DFT results

We ran r²SCAN on ScAu₂ (P6/mmm, hexagonal) (at 3 GPa) and found that its density of states within about 0.2 eV of the Fermi level is 0.700 states/eV per atom and its mean Fermi velocity is 4.567 10⁵ m/s.
We ran r²SCAN+rVV10 on ZrTe2 (P-3m1) and found that its density of states within about 0.2 eV of the Fermi level is 0.214 states/eV per atom and its mean Fermi velocity is 3.943 10⁵ m/s.
We ran LDA on TiCrN₂ (P6̄m2, hexagonal) and found that its density of states within about 0.2 eV of the Fermi level is 0.505 states/eV per atom and its mean Fermi velocity is 2.465 10⁵ m/s.
When SmAlGe (I4₁md, tetragonal) is calculated with LDA, the density of states within about 0.2 eV of the Fermi level is 3.647 states/eV per atom, the spin polarisation near the Fermi level is 90.62 % and the largest spin moment on one atom is 5.413 μB.
When Fe₂PBr (R3̄m, rhombohedral) is calculated with LDA (remark: doubtful), the density of states within about 0.2 eV of the Fermi level is 0.616 states/eV per atom and the spin polarisation near the Fermi level is -63.62 %.
We ran LDA on NbMoS₄ (R3m, rhombohedral) (uniaxial strain ∥ [11̄00]: +1.6%) and found that its density of states within about 0.2 eV of the Fermi level is 0.420 states/eV per atom, its energy relative to the unstrained cell is 2.703 meV/atom and its uniaxial stress, positive in tension is 3.060 GPa.
When LaAu (Cmcm, orthorhombic) (sheared by +6.75% between the [100] and [001] axes) is calculated with r²SCAN, the density of states within about 0.2 eV of the Fermi level is 0.678 states/eV per atom, the mean Fermi velocity is 4.792 10⁵ m/s, the energy relative to the unstrained cell is 10.53 meV/atom and the shear stress is 1.918 GPa.
We ran PBEsol on RuNi (R-3m) and found that its density of states within about 0.2 eV of the Fermi level is 1.265 states/eV per atom and its mean Fermi velocity is 3.816 10⁵ m/s.
When FeCoPtNi (Pmmm, orthorhombic) is calculated with MS2, the density of states within about 0.2 eV of the Fermi level is 0.363 states/eV per atom, the mean Fermi velocity is 5.688 10⁵ m/s, the spin polarisation near the Fermi level is -6.40 % and the largest spin moment on one atom is 3.029 μB.
We ran PBEsol on LaMnGa₂ (P4/mmm, tetragonal) (+2.4% (001) biaxial strain, out-of-plane dimension fixed) and found that its density of states within about 0.2 eV of the Fermi level is 0.795 states/eV per atom, its spin polarisation near the Fermi level is -30.39 %, its largest spin moment on one atom is 3.229 μB, its energy relative to the unstrained cell is 9.273 meV/atom and its mean in-plane stress, positive in tension is 3.376 GPa.
We ran WC on Cd2SSe (P4/mmm) (remark: doubtful) and found that its density of states within about 0.2 eV of the Fermi level is 0.115 states/eV per atom.
When Cs2TlNiF6 (Fm-3m) is calculated with PBEsol, the density of states within about 0.2 eV of the Fermi level is 0.258 states/eV per atom, the spin polarisation near the Fermi level is 82.21 % and the largest spin moment on one atom is 0.965 μB.
When HfTiC2 (P4/mmm) is calculated with WC, the density of states within about 0.2 eV of the Fermi level is 0.147 states/eV per atom.
When NaSr₂CBr (P4mm, tetragonal) (uniaxial strain ∥ [100]: +0.75%) is calculated with LDA, the density of states within about 0.2 eV of the Fermi level is 0.351 states/eV per atom.
When RuO2 (I41/amd) is calculated with PBEsol, the density of states within about 0.2 eV of the Fermi level is 0.673 states/eV per atom and the energy relative to the rutile structure is 210.3 meV/atom.
When HgZn₂Sn (F4̄3m, cubic) (at 2 GPa) is calculated with WC (remark: doubtful), the density of states within about 0.2 eV of the Fermi level is 0.374 states/eV per atom.
When NbMoSe2Te2 (P-6m2) is calculated with SCAN, the density of states within about 0.2 eV of the Fermi level is 0.801 states/eV per atom.
When RePBr (P6̄m2, hexagonal) is calculated with rVV10, the density of states within about 0.2 eV of the Fermi level is 0.894 states/eV per atom.
When nickel monophosphide (P6₃/mmc, hexagonal) (lattice parameters set to NiAs values) is calculated with PBE, the density of states within about 0.2 eV of the Fermi level is 0.678 states/eV per atom, the mean Fermi velocity is 4.466 10⁵ m/s and the largest spin moment on one atom is 0.000 μB.
We ran PBEsol on Mn6AgZnN2 (P4/mmm) (+1.6% uniaxial strain along [100]) and found that its density of states within about 0.2 eV of the Fermi level is 0.820 states/eV per atom, its spin polarisation near the Fermi level is -13.20 %, its largest spin moment on one atom is 3.168 μB, its energy relative to the unstrained cell is 2.142 meV/atom and its uniaxial stress, positive in tension is 3.871 GPa.
When PtNi₃SiGe₃ (Pm, monoclinic) (sheared by +1.5% between the [100] and [010] axes) is calculated with PW91, the density of states within about 0.2 eV of the Fermi level is 0.352 states/eV per atom.
When cubic Laves phase MgZn₂ (-1% (001) biaxial strain) is calculated with PBE, the density of states within about 0.2 eV of the Fermi level is 0.234 states/eV per atom, the energy relative to the unstrained cell is 1.736 meV/atom and the mean in-plane stress, positive in tension is -1.518 GPa.
We ran PW91 on Ag₂Pb (P6/mmm, hexagonal) (remark: doubtful) and found that its density of states within about 0.2 eV of the Fermi level is 0.348 states/eV per atom and its mean Fermi velocity is 8.262 10⁵ m/s.
When NbGe (Fm3̄m, cubic) is calculated with PBE, the density of states within about 0.2 eV of the Fermi level is 0.734 states/eV per atom, the mean Fermi velocity is 4.857 10⁵ m/s, the shear modulus (Hill average) is 52.20 GPa, the Young's modulus (Hill average) is 139.3 GPa, the elastic constant C11 is 331.2 GPa and the elastic constant C12 is 44.65 GPa.